Q: What does ωB97M-V//ωB97X-D3(BJ) give for loss of neutral OH from HfCl(OH)⁻ to form HfCl⁻ in the gas phase (remark: not checked against measurements)?
A: The reaction energy for dissociation at 0 K is 6.13 eV.

Q: What does ωB97M-V//ωB97X-D3(BJ) give for I loss from GeBrI⁺ to give GeBr⁺ in the gas phase (remark: not checked against measurements)?
A: The reaction energy for dissociation at 0 K is 0.61 eV.